formula & space group & system & method & result \\
\hline
half-Heusler LiMgAs & - & - & r²SCAN+rVV10 & cell volume per atom 19.4 Å^3/atom \\
Pd4GaSi (001) surface & Pnma & - & r²SCAN & work function Φ 4.60 eV \\
La2ZnO4 & Pnma & - & r²SCANh & net spin moment 0.00 μB per atom \\
TbFe4B & P6/mmm & - & r²SCAN & shear modulus 88 GPa; modulus of elasticity in tension 222 GPa \\
FeTi7F24 & P-1 & - & r²SCAN+U & shear modulus 23 GPa; modulus of elasticity in tension 45 GPa \\
Ca3Bi4 & I-43d & - & r²SCAN+rVV10 & formation enthalpy -0.60 eV/atom \\
gudmundite (FeSbS) & - & (010) facet, non-spin-polarized & r²SCAN+rVV10 & surface energy γ 1.29 J/m² \\
Ti15WS32 & R-3m & - & HSE & theoretical energy gap 0.00 eV \\
AgCu3In4Se8 & P1 & - & r²SCAN+rVV10 & shear modulus 20 GPa; modulus of elasticity in tension 54 GPa \\
Sr24Hf5SbO36 & P-3 & (01-11) surface & r²SCAN & surface energy γ 0.89 J/m² \\
Ni4TiGeO8 & F-43m & - & r²SCAN & shear modulus 78 GPa; modulus of elasticity in tension 209 GPa \\
BaTeO3 & P21/m & - & r²SCAN & bulk modulus B 48 GPa \\